Computed values

V_Ca-V_Si divacancy in calcium monosilicide (Cmcm) was studied in r2SCAN + transition-state theory with r2SCAN vibrations (remark: this method missed its lab check on diffusion in compounds; a lower path may exist; uses lower magnetic states in which it wasn't relaxed), where its log10(D_defect,a / cm² s⁻¹) at 300 °C equals -21.9.
A native Zr interstitial (Zrᵢ) in dizirconium silicide (I4/mcm) was studied in RPBE + transition-state theory with r2SCAN vibrations (remark: the same calculation in r2SCAN missed its lab check on diffusion in compounds; a lower path may exist), where its log10 of the defect diffusivity in the basal plane in cm²/s at 300 °C equals -4.2.